Calculated properties

Hf(NEtMe)4 adsorbed on bare α-quartz SiO2(0001), closed by siloxane bridges, molecular adsorption, coverage 0.70 nm⁻²
functional: r2SCAN+rVV10
net Bader charge on the adsorbate: 0.03 e
vacuum level shift on adsorption: 0.06 eV

gas-phase dissociation GaCl2(NMe2)⁻ → GaCl2⁻ + NMe2
functional: ωB97M-V//ωB97X-D3(BJ)
remark: not checked against measurements
dissociation energy at 0 K: 1.21 eV

reaction MeCpH* → (MeCp)* + H* on Al/Sc-terminated Al3Sc(111), MeCpH: 1-methylcyclopentadiene
functional: optB88-vdW//rev-vdW-DF2
remark: the same calculation in rev-vdW-DF2 missed its lab check
activation barrier from the adsorbed reactant: 0.34 eV
energy of the transition state relative to the gas-phase reactant: -0.90 eV

amorphous HfO2 film surface with an areal OH density of 6.7/nm², tetrakis(dimethylamido)hafnium adsorbed on a full inhibitor layer of aniline (bound by aniline + OH* → C6H6N* + H2O; 4.2 per nm²), less one molecule per cell,, in-plane cell area 1.19 nm², pressure of the gas 10 Pa
functional: transition-state theory on HSE06-D3(BJ)//r2SCAN+rVV10
remark: not checked against measurements; one patch of a glass that a learned potential made; with estimated vibrations
log10 of the equilibrium fractional coverage by the intact molecule, ignoring reactions (250 °C): -6.4

a stack of MoSe2, WSe2 and MoSe2 (bottom to top) in AbA CaC AbA stacking, sites lettered from the bottom, anions in capitals, strained to a common lattice
functional: LDA
remark: not checked against measurements; the LDA lacks long-range dispersion
interlayer binding energy (per interface): 12.73 meV/Å²

extra Al atom in OSG (SiCOH) in which one quarter of the bridges are CH2, lowest-energy site per supercell, averaged over supercells
functional: DD-PBE0 on r2SCAN geometries
remark: not checked against measurements; the glass is a bond-switching model
transition level above valence band (+3/+1): 2.16 eV
transition level above valence band (+1/0): 5.91 eV

pristine (010) facet of Pnma NiSi (smallest lattice constant b), surface Si atom (bonded to 4 Ni, and to O of the adsorbate; 0.1 Å above the adsorbate-free surface's top heavy atom; one of 2 alike) beside reacted O2 (split into 2 × O (on Si)), adsorbed at an areal density of 0.89/nm²
functional: RPBE ΔSCF on r2SCAN+rVV10 geometries
remark: its lab check passed, but had no case like this; the thin slab distorts; the surface is metastable, as it has a lower form; other products may be lower
core-level Si 2p3/2 binding energy (from the Fermi level, calibrated to one measured line): 99.84 eV
core-level Si 2p3/2 binding-energy shift (relative to the substrate's own line): 0.16 eV

orthorhombic Si2ON2 (Cmc21), Cl_i, optimal growth conditions for doping, Cl at -1.38 eV on a chemical-potential scale where the pure element is 0
functional: r2SCAN with HSE06 band edges
remark: a lower state may be missing; not checked against measurements
formation energy with Fermi level at valence band top (charge +1): 2.67 eV
formation energy with Fermi level at valence band top (charge 0): 4.05 eV
formation energy with Fermi level at valence band top (charge -1): 6.07 eV
formation energy with Fermi level in mid gap: 2.76 eV

gas-phase dissociative ionization e⁻ + GeCl3(dmae) → GeCl2(dmae)⁺ + Cl + 2 e⁻, dmae: 2-dimethylaminoethoxo
functional: PBE0-D3(BJ)//ωB97X-D3(BJ)
remark: not checked against measurements
thermochemical threshold energy at 0 K: 9.39 eV

regular Hf-O bond near the interface of monoclinic HfO2(001) on amorphous SiO2, 0.3 Å into the monoclinic HfO2 from interface 1, total charge 0, reaction: Hf-O + HF → Hf-F + H-O
functional: r2SCAN+rVV10
remark: one path at one site in one model; the bonds that change differ from those named; not checked against measurements
forward barrier: 0.25 eV
reverse barrier: 0.37 eV
reaction energy (final less initial state): -0.12 eV

amorphous InGaZnO4, O atom (of a hydroxyl; neighbours Ga at 1.89 Å (which has 4 O), Zn at 2.03 Å (4 O); H at 0.984 Å; 0.98 Å from the defect) at interstitial H (charge +1; as a hydroxyl; nearest metals Ga at 2.3 Å, Ga at 2.4 Å, Zn at 2.6 Å, Zn at 2.6 Å and Ga at 2.9 Å)
functional: LAK with a full core hole on r2SCAN geometries
remark: such values missed their lab check; a learned potential made the glass
shift of the onset of the O K-edge absorption (relative to the same atom without the defect): 1.63 eV
shift of the centroid of the O K-edge absorption (relative to the same atom without the defect): 0.71 eV

trigonal K2Hg7 (P-3m1), r2SCAN-optimized geometry
functional: HSE06 + Boltzmann transport with a constant mean free path
remark: not checked against measurements
transverse orbital magnetoresistance Δρ/ρ (averaged over three axes, with field times mean free path at 100 T nm): 3.1 %
transverse orbital magnetoresistance Δρ/ρ (averaged over three axes, with field times mean free path at 1000 T nm): 69 %
longitudinal orbital magnetoresistance Δρ/ρ (averaged over three axes, with field times mean free path at 100 T nm): 1.3 %
longitudinal orbital magnetoresistance Δρ/ρ (averaged over three axes, with field times mean free path at 1000 T nm): 21 %

CH3 adsorbed on the Co/Si-terminated CoSi(100) surface
functional: r2SCAN+rVV10//rev-vdW-DF2
remark: the same calculation in rev-vdW-DF2 missed its lab check; the slab's lower magnetic state isn't used
adsorption energy (negative if bound): -2.27 eV
formation energy (against CH4(g) and H2(g)): 0.07 eV

the reaction cyclo[C(C(CH2)2)CHCHC(CH3)CHCH]* + O* → cyclo[C(C(CH2)2)CCHC(CH3)CHCH]* + OH* on Ru(10-15)
functional: optB88-vdW//rev-vdW-DF2
remark: not checked against measurements
reaction energy (each species adsorbed separately): 0.35 eV

m-Nb12O29
functional: rev-vdW-DF2
remark: not checked against measurements; has imaginary modes; open d shells are described poorly without a U
harmonic enthalpy of formation at 298 K (from solid Nb and O2 gas at 1 bar): -2.773 eV/atom

Ti(OiPr)4 adsorbed on hydroxylated monoclinic ZrO2(-111), with 4.5 bridging OH per nm², molecular adsorption, coverage 0.56 nm⁻²
functional: r2SCAN+rVV10
remark: a bond of the surface opens
deformation energy of the surface: 1.32 eV
deformation energy of the adsorbate: 2.40 eV
interaction energy of the deformed adsorbate and surface: -6.91 eV
nonlocal dispersion term of the adsorption energy: -1.10 eV

reconstructed clean β-Ga2O3(010) surface after adsorption of 10.2 H/nm², reaction 1/2 H2(g) → H(surface), surface unit cell of 1.37 nm²
functional: rev-vdW-DF2//r2SCAN+rVV10
remark: not checked against measurements; a rebuilt layer, which a real surface needn't reach
mean reaction energy (from zero up to this coverage): -0.49 eV
mean reaction energy (from 7.3 per nm² up to this coverage): -0.34 eV

gas-phase reaction MoOCl4 + HOSiH2OSiH2OH → MoO(OSiH2OSiH2OH)Cl3 + HCl, second reactant: a molecular model of a pair of neighbouring silanols; surface modeled: silica
functional: ωB97X-D3(BJ)
Mo-Cl distance (reacting bond in the first reactant): 2.27 Å
Mo-Cl Mayer bond order (reacting bond in the first reactant): 1.09
Hirshfeld charge on the Mo in the first reactant: 0.82 e
H-O distance (reacting bond in the second reactant): 0.97 Å
H-O Mayer bond order (reacting bond in the second reactant): 0.93

Y on Ru's site in amorphous Ru50Ta50, mean over sites
functional: r2SCAN
remark: a learned potential made the glass
Bader charge of Y: 1.33 e
Bader volume of Y: 13.1 Å³
magnetic moment of Y: 0.0 μB
distance from Y to its nearest atom: 2.66 Å

free pair of neutral helium and chlorine atoms, lowest potential curve found, separated-atom asymptote set to zero
functional: scalar-relativistic ωB97M-V
remark: not checked against measurements
interaction energy (0.05 Å apart): 7009.2 eV
interaction energy (0.07 Å apart): 4488.5 eV
interaction energy (0.1 Å apart): 2683.2 eV
interaction energy (0.125 Å apart): 1893.0 eV
interaction energy (0.15 Å apart): 1403.0 eV
interaction energy (0.2 Å apart): 858.4 eV

gas-phase dissociation ZrEtCl2 → ZrCl2 + C2H5
functional: r2SCAN-D4//ωB97X-D3(BJ)
remark: not checked against measurements
bond dissociation energy at 0 K: 2.85 eV

CH on N's site in free-standing monolayer h-BN
functional: HSE06
most stable charge with Fermi level in mid gap: 0.00 e
only stable charge: 0.00 e

bare Mo(110), reaction MoCl5 → MoCl4* + Cl* at a full inhibitor layer of trimethoxy(phenyl)silane (bound by SiPh(OMe)3 → SiC9H13O3* + ½ H2; 1.3 per nm²), 1.54 nm² cell, gas at 10 Pa
functional: transition-state theory on rev-vdW-DF2//r2SCAN+rVV10
remark: not checked against measurements; an upper limit; other bonds change too; with estimated vibrations
log10 of the net rate per site in s⁻¹, ignoring competing reactions (250 °C): 4.1
log10 of the net rate per site in s⁻¹, ignoring competing reactions (400 °C): 4.1
log10 of the net rate per site in s⁻¹, ignoring competing reactions (550 °C): 4.0

hexagonal NbSi2 (P6222), Si_i, non-split, open-site interstitial, lowest E_f of those found
functional: r2SCAN + dilute-defect thermodynamics
remark: not checked against measurements
effective (Arrhenius) formation energy at 300 °C (stoichiometric crystal): 3.16 eV
effective (Arrhenius) formation energy at 300 °C (0.2 at.% excess Nb): 4.34 eV
effective (Arrhenius) formation energy at 300 °C (0.2 at.% excess Si): 2.05 eV

a-In–Ga–Zn–O with cation ratio In:Ga:Zn = 2:1:1, O atom (bonded to 2 Ga and 1 Zn; 3.20 Å from the defect) at interstitial H (charge -1; as a hydroxyl; nearest metals Ga at 2.4 Å, In at 2.5 Å, In at 2.6 Å, Zn at 2.7 Å and In at 3.0 Å)
functional: LAK on r2SCAN geometries
remark: such values missed their lab check; a learned potential made the glass; it may ionize in a larger cell; metals trap two of the electrons, and in HSE06 such forms are almost never as stable as charge +1
quadrupole coupling C_Q of ¹⁷O: 4.42 MHz

a-In–Ga–Zn–O with cation ratio In:Ga:Zn = 4:2:3, O atom (bonded to 2 In and 1 Ga; to 3 In and 1 Ga without the defect; 3.75 Å from the defect) at interstitial H (charge -1; as a hydroxyl; nearest metals Zn at 2.4 Å, Ga at 2.5 Å, Zn at 3.0 Å, In at 3.2 Å and Ga at 3.3 Å)
functional: LAK on r2SCAN geometries
remark: such values missed their lab check; a learned potential made the glass; it may ionize in a larger cell; metals trap two of the electrons, and in HSE06 such forms are almost never as stable as charge +1; includes a lasting rearrangement of the glass
quadrupole coupling C_Q of ¹⁷O: 4.60 MHz

dissociative electron attachment to gas-phase GeOI2 yielding GeI2⁻ + O
functional: B2GP-PLYP-D3(BJ)//ωB97X-D3(BJ)
remark: not checked against measurements
thermochemical threshold energy at 0 K: 1.77 eV

H-free amorphous silicon oxycarbide with 9 at.% C (Si42C10O64 model), reaction Si-C + NH3 → Si-NH2 + H-C of one molecule with one Si-C bond, at one bond of length 1.94 Å chosen for a low saddle-point energy, nearest neighbours 3 O and 1 C for the attacked Si and 4 Si for the leaving C (at 106°, 110° and 114° relative to the bond)
functional: rev-vdW-DF2 on r2SCAN+rVV10 geometries
remark: barely checked against measurements; the glass is a bond-switching model; probably about 0.2 eV too low, to judge by coupled cluster on molecules
transition-state energy (relative to the free gas and the empty glass): 0.44 eV
activation barrier (from the molecule's lowest state beside the bond): 1.11 eV

free pair of neutral potassium and calcium atoms, lowest electronic state found, head-on collision, vs. center-of-mass energy
functional: scalar-relativistic PBE0
remark: not checked against measurements
distance of closest approach (at 1 eV): 2.792 Å
distance of closest approach (at 3 eV): 2.196 Å
distance of closest approach (at 10 eV): 1.710 Å
distance of closest approach (at 30 eV): 1.349 Å
distance of closest approach (at 100 eV): 0.982 Å
distance of closest approach (at 300 eV): 0.727 Å

gas-phase dissociative ionization e⁻ + AlCl3(py) → AlCl3⁺ + pyridine + 2 e⁻, py: pyridine
functional: B2GP-PLYP-D3(BJ)//ωB97X-D3(BJ)
remark: not checked against measurements
thermochemical threshold energy at 0 K: 13.19 eV

antipolar orthorhombic Hf0.5Zr0.5O2 (space group Pbca) in which yttrium and germanium substitute for 12.5% and 6.25% of the cations, respectively, and 3.12% of the oxygen sites are left empty to compensate, unstressed, disorder represented by a single Hf13Zr13Y4Ge2O62 quasirandom cell
functional: r2SCAN+rVV10
mean Bader charge of Y: 2.25 e
mean Bader charge of Hf: 2.72 e
mean Bader charge of Zr: 2.68 e
mean Bader charge of Ge: 2.48 e
mean Bader charge of O: -1.36 e

gaseous HfCl3(NH2), name: amidotrichlorohafnium
functional: binary-encounter-Bethe (BEB) theory on Hartree-Fock orbitals with an ωB97M-V threshold
remark: not checked against measurements; Hartree-Fock's electronic state may differ from DFT's
total electron-impact ionization cross section at 100 eV: 14.5 Å²
total electron-impact ionization cross section at 200 eV: 11.5 Å²
total electron-impact ionization cross section at 500 eV: 6.68 Å²
total electron-impact ionization cross section at 1000 eV: 4.04 Å²